Simulation summary

- Al-site Cl at the [11̄0] symmetric tilt Σ3 (112) grain boundary in CsCl-type NiAl, solute concentration at the boundary of 1 atom/0.80 nm²: r²SCAN (remark: not checked against measurements) Rice-Wang change in work of separation per solute atom, solute at its most stable site on either fracture surface (negative if embrittling) -4.69 eV, change in work of separation per area, solute in the most favourable surface site on either side of the fracture -0.94 J/m^2, E(solute at its most stable site on either fracture surface) − E(solute substituted in bulk NiAl) -5.44 eV
- Cu on W's site in amorphous Ni55W45, mean over sites: r²SCAN (remark: not checked against measurements; a learned potential made the glass; only 1 site gave a value) site-substitution energy against elemental bulk Cu and W 0.70 eV
- a-In–Ga–Zn–O with cation ratio In:Ga:Zn = 1:3:2, O atom (bonded to 1 In, 1 Ga and 2 Zn; 2.65 Å from the defect) at interstitial H (charge -1; as H on metal; nearest metals Ga at 1.6 Å, Zn at 2.0 Å, Ga at 2.6 Å, Ga at 2.9 Å and Ga at 3.0 Å): LAK on r2SCAN geometries (remark: such values missed their lab check; a learned potential made the glass; usually not the lowest form at this charge) ¹⁷O quadrupole coupling C_Q (eQV_zz/h) -3.04 MHz
- N_O defect in a-In-Ga-Zn-O with a cation ratio of In:Ga:Zn = 3:2:1, O site, original bond lengths Ga–O 1.88 Å, Zn–O 1.98 Å, In–O 2.36 and 2.58 Å: r²SCAN (remark: a learned potential made the glass; not checked against measurements, and a related check on crystals missed; one site in one model) (1+/1−) transition level above the valence band 0.52 eV
- substitutional Si at a lattice site 4.0 Å below the stepped Mo(321) surface: BEEF-vdW on rescaled rev-vdW-DF2 geometries (remark: the same calculation in rev-vdW-DF2 missed its lab check on pure metals) substitutional formation energy E_form (Si supplied by solid silicon, Mo removed to solid molybdenum) -0.38 eV
- Y₂O₃ (bulk) in Ia-3, etch reaction 1/2 Y2O3(s) + 3 Hhfac(g) → Y(hfac)3(g) + 1.5 H2O(g): rev-vdW-DF2//r2SCAN+rVV10 (remark: only r2SCAN+rVV10 has a lab check's verdict) overall ΔE per removed atom -0.65 eV
- Si-O bond-breaking step in the wet etch of Si(OH)₃-OGa(OH)₂(H₂O) (cluster model of Ga silicate) by aqueous F⁻, 3 extra explicit H2O, [etchant] = 1 M, associative pathway: ωB97M-V/C-PCM//B3LYP-D4 (remark: this method missed its lab check; the change with temperature is unreliable; a lower path may exist; the metal has fewer neighbors than in many solids, so may react far more easily than its film; the metal may hold too few waters; forms with a further bridge, which can be much lower, were left out) log₁₀(k_TST/s⁻¹) per bond (80 °C, [etchant] = 1 M) 3.2
- α-quartz SiO2 in P3221, C on O's site next to Sn on Si's site, charge -1, C1 symmetry, local vibrational mode: the only one, mainly a stretch of Si-C, in a phonon gap: RPBE at r2SCAN's lattice (remark: its lab check passed, but had no case like this) ν_harm 913 1/cm
- amorphous InGaZnO4 of low density (4.75 g/cm³), O atom (neighbours Ga at 1.82 Å (which has 3 O), Ga at 1.88 Å (4 O), In at 2.21 Å (5 O); 2.78 Å from the defect) at an O vacancy (charge +1; the missing O was bonded to 2 In and 1 Ga; nearest metals Ga at 1.9 Å, In at 2.0 Å, In at 2.5 Å, Ga at 3.3 Å and In at 3.7 Å): HSE06 on r2SCAN geometries (remark: a learned potential made the glass; this form is never the stable one in HSE06) local s spin magnetization inside the PAW sphere 0.004 electrons, p-projected spin density integrated over the atomic PAW sphere 0.056 electrons
- oxygen interstitial near the heterointerface of an amorphous Al₂O₃ film on amorphous InGaZnO₄, depth of 1.5 Å in amorphous InGaZnO₄ from interface 1, 1 O neighbor(s) in charge state +2, 1 Al and 1 Ga neighbor(s) in charge state -2: HSE (remark: one site in one model; a metastable level; the glass itself may hold the carrier; includes a wider rearrangement of the stack; not converged with the cell's size; this method missed its lab check) (+1/0) charge transition level above the a-InGaZnO₄ VBM 1.88 eV, E_CBM(a-InGaZnO₄) − ε(+1/0) 0.75 eV, (+1/0) charge transition level above the a-Al₂O₃ VBM 1.47 eV, E_CBM(a-Al₂O₃) − ε(+1/0) 3.96 eV
- organosilicate glass (SiCOH) with one methyl group to three Si (modelled as Si30C10O55H30), reaction Si-O + H2O → Si-OH + H-O of one molecule with one Si-O bond, at one 1.64 Å bond picked for a low transition state, with the attacked Si bonded to 3 O and 1 C, and the leaving O to 2 Si at an angle of 124° to the bond: r2SCAN on r2SCAN+rVV10 geometries (remark: not checked against measurements; the glass is a bond-switching model) energy of the molecular precursor state relative to the gas-phase molecule plus the empty glass -0.35 eV
- bixbyite In2O3 in Ia-3, Se on O's site, charge 0, atom: O with 4 In at 2.09 to 2.25 Å, 4.3 Å from the defect: HSE06 ΔSCF on r2SCAN geometries (remark: such values missed their lab check) O 1s core-level binding energy shift from the defect-free crystal 0.33 eV